Calculated properties

Crystal  Case  Theory  Remark  Result
α-cristobalite SiO2(101) with 4.9 single silanols per nm²  etch step (*O)3Ge(OH) + HCl(g) → (*O)3GeCl + H2O(g) (HCl replacing OH; Ge in place of the reacting Si atom), 1.63 nm² cell  transition-state theory on HSE06-D3(BJ)//r2SCAN+rVV10 with a CCSD(T) cluster correction  r2SCAN+rVV10 missed its lab check on barriers  log10 of the rate of crossing the barrier in s⁻¹ (from the gas at 1 Torr, per free site, 25 °C) -6.2; log10 of the rate of crossing the barrier in s⁻¹ (from the gas at 1 Torr, per free site, 250 °C) -2.7; log10 of the rate of crossing the barrier in s⁻¹ (from the gas at 1 Torr, per free site, 600 °C) -0.7; log10 of the rate constant of crossing the barrier in s⁻¹ (from the adsorbed state, 25 °C) -1.0; log10 of the rate constant of crossing the barrier in s⁻¹ (from the adsorbed state, 250 °C) 4.7; log10 of the rate constant of crossing the barrier in s⁻¹ (from the adsorbed state, 600 °C) 7.6
Si(100)-(2×1):H with one H on each dimer atom  etch step (*Si)SiCl3 + HCl(g) → *SiH + SiCl4(g) (HCl breaking the last Si-Si back bond; once the site has reacted with 2 HCl), 1.18 nm² cell  transition-state theory on HSE06-D3(BJ)//r2SCAN+rVV10  r2SCAN+rVV10 missed its lab check on barriers; a lower path may exist; other bonds change too  log10 of the rate of crossing the barrier in s⁻¹ (from the gas at 1 Torr, per free site, 25 °C) -32.3; log10 of the rate of crossing the barrier in s⁻¹ (from the gas at 1 Torr, per free site, 250 °C) -17.2; log10 of the rate of crossing the barrier in s⁻¹ (from the gas at 1 Torr, per free site, 600 °C) -9.0; log10 of the rate constant of crossing the barrier in s⁻¹ (from the adsorbed state, 25 °C) -26.5; log10 of the rate constant of crossing the barrier in s⁻¹ (from the adsorbed state, 250 °C) -10.3
clean Si(001) 2×1 surface terminated by two atomic layers of Ge  reaction PH3(g) → PH2* + H* (dissociative adsorption) at the two atoms of one dimer (bare Ge and bare Ge), 2.36 nm² cell  transition-state theory on rev-vdW-DF2//r2SCAN+rVV10  r2SCAN+rVV10 missed its lab check on barriers  log10 of the rate of crossing the barrier in s⁻¹ (from the gas at 1 Torr, per free site, 400 °C) 1.1; log10 of the rate of crossing the barrier in s⁻¹ (from the gas at 1 Torr, per free site, 600 °C) 1.4; log10 of the rate of crossing the barrier in s⁻¹ (from the gas at 1 Torr, per free site, 800 °C) 1.6; log10 of the rate of crossing the barrier in s⁻¹ (from the gas at 1 Torr, per free site, 1000 °C) 1.9; log10 of the rate constant of crossing the barrier in s⁻¹ (from the adsorbed state, 400 °C) 5.6; log10 of the rate constant of crossing the barrier in s⁻¹ (from the adsorbed state, 600 °C) 7.2
β-Si3N4(0001) with 6.0 surface NH2 and 6.0 surface NH species per square nanometre  reaction N-SiH2Cl* + NH3 → N-SiH2(NH2)* + HCl (co-reactant's ligand exchange; following N-H* + SiH2Cl2 → N-SiH2Cl* + HCl; the grafted Si is bonded to one NH of the surface), 1.50 nm² cell  transition-state theory on rev-vdW-DF2//r2SCAN+rVV10  r2SCAN+rVV10 missed its lab check on barriers; the products lie above the transition state  log10 of the rate of crossing the barrier in s⁻¹ (from the gas at 1 Torr, per free site, 100 °C) -2.2; log10 of the rate of crossing the barrier in s⁻¹ (from the gas at 1 Torr, per free site, 200 °C) -1.3; log10 of the rate of crossing the barrier in s⁻¹ (from the gas at 1 Torr, per free site, 300 °C) -0.7; log10 of the rate of crossing the barrier in s⁻¹ (from the gas at 1 Torr, per free site, 400 °C) -0.2; log10 of the rate constant of crossing the barrier in s⁻¹ (from the adsorbed state, 100 °C) 4.4; log10 of the rate constant of crossing the barrier in s⁻¹ (from the adsorbed state, 200 °C) 5.9
2×1-reconstructed clean Ge(001)  reaction C2H2(g) → C2H2* (addition to dangling bonds; one C atom bonds to each site) at neighbouring atoms of two dimers in one row (bare Ge and bare Ge), 2.56 nm² cell  transition-state theory on rev-vdW-DF2//r2SCAN+rVV10  r2SCAN+rVV10 missed its lab check on barriers  log10 of the rate of crossing the barrier in s⁻¹ (from the gas at 1 Torr, per free site, 300 °C) -1.0; log10 of the rate of crossing the barrier in s⁻¹ (from the gas at 1 Torr, per free site, 400 °C) -0.5; log10 of the rate of crossing the barrier in s⁻¹ (from the gas at 1 Torr, per free site, 500 °C) -0.2; log10 of the rate constant of crossing the barrier in s⁻¹ (from the adsorbed state, 300 °C) 5.1; log10 of the rate constant of crossing the barrier in s⁻¹ (from the adsorbed state, 400 °C) 6.0; log10 of the rate constant of crossing the barrier in s⁻¹ (from the adsorbed state, 500 °C) 6.7